Q: What does RPBE give for monoclinic Tm2Rh3Ge5(001) [C2/c, monoclinic] (remark: on (001), C next to Rh, O to Ge and Tm)?
A: The energy of CO2's fragments side by side in RPBE is -0.50 eV.

Q: What does RPBE give for tetragonal ZrZn11(100) [I41/amd, tetragonal] (remark: on (100), next to Zn)?
A: The energy of CO2's fragments side by side in RPBE is 0.31 eV.